When AgCuS₆ (space group P1̄, triclinic) is calculated with HSE06+D3(BJ), the DOS near EF (about ±0.4 eV) is 0.239 states/eV per atom.

We ran r²SCAN on Ba₂Zn₇In (space group C222, orthorhombic) and found that its DOS near EF (about ±0.4 eV) is 0.573 states/eV per atom.

When Ba₃Pt₇Pd₂ (space group C2/m, monoclinic) is calculated with MVS, the DOS near EF (about ±0.4 eV) is 0.491 states/eV per atom.

We ran r2SCAN+SOC on Ta₅Mo₃ (space group C2/m, monoclinic) and found that its DOS near EF (about ±0.4 eV) is 0.781 states/eV per atom.

We ran r²SCAN on an In-on-Sc substitution (In_Sc) (next to 5 Sb and 1 Te) in Sc₄Sb₃Te (space group Cmmm, orthorhombic) (1 in every 16 substituted) and found that its DOS near EF (about ±0.4 eV) is 0.320 states/eV per atom.

When the neutral O interstitial (Oᵢ) in KMo₆S₈ (space group R3̄, rhombohedral) (supercell size: 30 atoms) is calculated with r2SCAN+D3(BJ), the DOS near EF (about ±0.4 eV) is 0.473 states/eV per atom.

We ran r2SCAN+D3(BJ)-ATM+SOC on an As-on-Nb substitution (As_Nb) in Nb₂AlC MAX phase (space group P6₃/mmc, hexagonal) (1 in every 16 substituted) and found that its DOS near EF (about ±0.4 eV) is 0.370 states/eV per atom.

We ran r²SCAN on the neutral Li interstitial (Liᵢ) in GeSi₆C₆Sn (space group Cm, monoclinic) (supercell size: 42 atoms) and found that its DOS near EF (about ±0.4 eV) is 0.102 states/eV per atom.

When Hf10MoGe5 (space group Amm2) (far pair) is calculated with r²SCAN, the DOS near EF (about ±0.4 eV) is 0.625 states/eV per atom.

We ran r2SCAN+D3(BJ)-ATM on an Au-on-Zn substitution (Au_Zn) in Nb₄ZnC₂P (space group P6̄m2, hexagonal) (1 in every 4 substituted) and found that its DOS near EF (about ±0.4 eV) is 0.311 states/eV per atom.

When MnRuIn2Sn2 (space group P4212) is calculated with GGA-PBEsol, the DOS near EF (about ±0.4 eV) is 0.593 states/eV per atom, the spin polarisation of the electronic states near the Fermi level is -14.78 %, the maximum local spin moment is 2.842 Bohr magnetons and the ΔE_mix vs. P4/mbm RuInSn and P4/mbm MnInSn is -21.06 meV per atom.

When a Ge-on-Al substitution (Ge_Al) in PdNi₄AlP (space group P4/mmm, tetragonal) (1 in every 4 substituted) is calculated with GGA-PBEsol, the DOS near EF (about ±0.4 eV) is 0.348 states/eV per atom.

When a Pb-on-Al substitution (Pb_Al) in fluorite-type AuAl₂ (1 in every 16 substituted) is calculated with DFT-LDA, the DOS near EF (about ±0.4 eV) is 0.283 states/eV per atom.

When the neutral Pt vacancy (V_Pt) (site 2 of 5) in MoCrPt₁₄ (space group P4/mmm, tetragonal) (supercell size: 32 atoms) is calculated with r2SCAN+rVV10, the DOS near EF (about ±0.4 eV) is 1.050 states/eV per atom, the spin polarisation of the electronic states near the Fermi level is 14.57 %, the M_tot per cell is 5.454 Bohr magnetons and the maximum local spin moment is 3.086 Bohr magnetons.

When a Mn-on-Si substitution (Mn_Si) in NiSi₂ (space group Fm3̄m, cubic) (1 in every 16 substituted) is calculated with GGA-PBEsol, the DOS near EF (about ±0.4 eV) is 0.291 states/eV per atom, the spin polarisation of the electronic states near the Fermi level is -3.37 %, the M_tot per cell is 3.977 Bohr magnetons and the maximum local spin moment is 3.218 Bohr magnetons.

When a Ni-on-Co substitution (Ni_Co) in Sc₂Ru₃Co (space group R3̄m, rhombohedral) (1 in every 4 substituted) is calculated with GGA-PBEsol, the DOS near EF (about ±0.4 eV) is 1.031 states/eV per atom, the M_tot per cell is 0.000 Bohr magnetons and the maximum local spin moment is 0.000 Bohr magnetons.